Formula & Space group & Case & Theory & Result \\
\hline
CoCrRhSe₄ & Cm & - & PBEsol+DMFT & largest screened d-shell local moment in the paramagnetic phase 3.199 μ_B; maximum equal-time d-shell moment 3.446 μ_B \\
Ti₂TaMoSe₈ & Cm & - & PBEsol+DMFT & largest screened d-shell local moment in the paramagnetic phase 0.362 μ_B; maximum equal-time d-shell moment 1.811 μ_B; quasiparticle mass renormalization 1.157 \\
Hf₃Mn₂Ag & P4/mmm & - & PBEsol+DMFT & largest screened d-shell local moment in the paramagnetic phase 0.320 μ_B; maximum equal-time d-shell moment 1.811 μ_B; quasiparticle mass renormalization 1.264 \\
TaRuCoGa & P4̄3m & - & PBEsol+DMFT & largest screened d-shell local moment in the paramagnetic phase 0.468 μ_B; maximum equal-time d-shell moment 1.469 μ_B; quasiparticle mass renormalization 1.599 \\
Cr₃Fe & Cmcm & - & PBEsol+DMFT & largest screened d-shell local moment in the paramagnetic phase 1.514 μ_B; maximum equal-time d-shell moment 2.207 μ_B \\
NbS & P4/nmm & - & PBEsol+DMFT & largest screened d-shell local moment in the paramagnetic phase 0.118 μ_B; maximum equal-time d-shell moment 1.668 μ_B; quasiparticle mass renormalization 1.124 \\
HfVSn₂S₈ & P3m1 & biaxially strained by -0.5% in the (0001) plane & PBEsol+DMFT & largest screened d-shell local moment in the paramagnetic phase 0.990 μ_B; maximum equal-time d-shell moment 1.923 μ_B; quasiparticle mass renormalization 1.918 \\
HRhS₂ & Pmn2₁ & biaxially strained by -1.6% in the (010) plane & PBEsol+DMFT & largest screened d-shell local moment in the paramagnetic phase 0.021 μ_B; maximum equal-time d-shell moment 1.171 μ_B \\
MnAu₆Ag₂ & C2/m & - & PBEsol+DMFT & largest screened d-shell local moment in the paramagnetic phase 3.935 μ_B; maximum equal-time d-shell moment 4.012 μ_B \\
BaPbRhGe₂ & I4mm & - & PBEsol+DMFT & largest screened d-shell local moment in the paramagnetic phase 0.044 μ_B; maximum equal-time d-shell moment 1.137 μ_B; quasiparticle mass renormalization 1.037 \\
ScMoN₂ & R3̄m & - & PBEsol+DMFT & largest screened d-shell local moment in the paramagnetic phase 0.189 μ_B; maximum equal-time d-shell moment 1.720 μ_B; quasiparticle mass renormalization 1.188 \\
CsNiRhCl6 & P-31m & - & PBEsol+DMFT & largest screened d-shell local moment in the paramagnetic phase 1.822 μ_B; maximum equal-time d-shell moment 1.867 μ_B \\
TiNi₂Zn & P4/mmm & - & PBEsol+DMFT & largest screened d-shell local moment in the paramagnetic phase 0.137 μ_B; maximum equal-time d-shell moment 1.628 μ_B; quasiparticle mass renormalization 1.289 \\
NaRhS₂ & R3m & - & PBEsol+DMFT & largest screened d-shell local moment in the paramagnetic phase 0.035 μ_B; maximum equal-time d-shell moment 1.159 μ_B \\
KRuO3 & P21/m & - & PBEsol+DMFT & largest screened d-shell local moment in the paramagnetic phase 0.762 μ_B; maximum equal-time d-shell moment 1.736 μ_B; quasiparticle mass renormalization 2.033 \\
C15 LaNi₂ & Fd3̄m & - & PBEsol+DMFT & largest screened d-shell local moment in the paramagnetic phase 0.038 μ_B; maximum equal-time d-shell moment 1.025 μ_B; quasiparticle mass renormalization 1.286 \\
Mn4NiC2As & P-6m2 & - & PBEsol+DMFT & largest screened d-shell local moment in the paramagnetic phase 2.409 μ_B; maximum equal-time d-shell moment 2.878 μ_B \\
Co5PtAl6 & Cmmm & - & PBEsol+DMFT & largest screened d-shell local moment in the paramagnetic phase 0.319 μ_B; maximum equal-time d-shell moment 1.353 μ_B; quasiparticle mass renormalization 1.591 \\
Mo₂Al₃ & I4/mmm & - & PBEsol+DMFT & largest screened d-shell local moment in the paramagnetic phase 0.101 μ_B; maximum equal-time d-shell moment 1.742 μ_B; quasiparticle mass renormalization 1.106 \\
Sc₃ZrNi₂ & P4/mmm & - & PBEsol+DMFT & largest screened d-shell local moment in the paramagnetic phase 0.084 μ_B; maximum equal-time d-shell moment 1.002 μ_B; quasiparticle mass renormalization 1.090 \\
TiGa4 & Im-3m & - & PBEsol+DMFT & largest screened d-shell local moment in the paramagnetic phase 0.346 μ_B; maximum equal-time d-shell moment 1.605 μ_B; quasiparticle mass renormalization 1.159 \\
MoS₂ & R3̄m & - & PBEsol+DMFT & largest screened d-shell local moment in the paramagnetic phase 0.131 μ_B; maximum equal-time d-shell moment 1.765 μ_B; quasiparticle mass renormalization 1.083 \\
Rh3Co & P63/mmc & - & PBEsol+DMFT & largest screened d-shell local moment in the paramagnetic phase 1.013 μ_B; maximum equal-time d-shell moment 1.746 μ_B; quasiparticle mass renormalization 1.743 \\
MnCo2Al & Fm-3m & - & PBEsol+DMFT & largest screened d-shell local moment in the paramagnetic phase 3.237 μ_B; maximum equal-time d-shell moment 3.460 μ_B \\